Computed values

transition-state theory on r2SCAN+rVV10 run on amorphous ZrSiO4, reaction Si-O + H2 → Si-H + H-O of one molecule with one Si-O bond, at one 1.59 Å bond picked for a low transition state, with the attacked Si bonded to 4 O, and the leaving O to 1 Si and 1 Zr at an angle of 126° to the bond (remark: not checked against measurements; a learned potential made the glass; other bonds change too; the search is unsure in glasses with a metal; the highest of 2 saddles; the attacked bond doesn't fully break; no tunnelling or back reaction) finished: intrinsic rate constant at 400 °C with the molecule in place at the bond (log10 of the value in s⁻¹) = 1.6, common logarithm of the rate per bond in s⁻¹ at sorption equilibrium with 1 bar of gas at 400 °C = -5.3, intrinsic rate constant at 900 °C with the molecule in place at the bond (log10 of the value in s⁻¹) = 5.9, common logarithm of the rate per bond in s⁻¹ at sorption equilibrium with 1 bar of gas at 900 °C = -0.3